Computed values

- HfTe2 (P-3m1, trigonal), 2D form, 3 monolayers: PBE+D3(BJ) near-Fermi-level density of states (DOS, window half-width ≈ 0.2 eV) 0.280 states/eV per atom
- Si9C (R3m, rhombohedral), (11-20) facet, 3.7 Å slab: PBEsol E_vac − E_VBM 5.2 eV
- CoCrSi2 (P21, monoclinic): r2SCAN near-Fermi-level density of states (DOS, window half-width ≈ 0.2 eV) 0.462 states/eV per atom, spin polarization around the Fermi energy -32.80 %, maximum spin magnetic moment on a single atom 0.708 Bohr magnetons
- SnSe2, sheet: PBE E_vac − E_VBM 6.0 eV